Simulation summary

r²SCAN+rVV10//rev-vdW-DF2 run on AlClF(ads) → AlCl(ads) + F(ads) on IrAl(110) with mixed Al/Ir termination (remark: the same calculation in rev-vdW-DF2 missed its lab check) finished: ETS − EIS, with the adsorbed reactant as initial state = 1.02 eV
r²SCAN+rVV10 run on hydroxylated bixbyite In2O3(111), with 3.4 bridging OH per nm², after replacing 3.4 OH per nm² by Br, 1.78 nm² cell finished: initial-state mean Bader charge of the surface indium atoms that go on to bond 1 added Br = 1.95 e, average Bader charge on surface In atoms with 1 added Br, after surface modification = 1.90 e, starting mean length of the surviving In–O back bonds at surface In to which 1 added Br will be bonded = 2.200 angstrom, average backbond length to O after the modification for surface In bound to 1 of the added Br (intact backbonds only) = 2.187 angstrom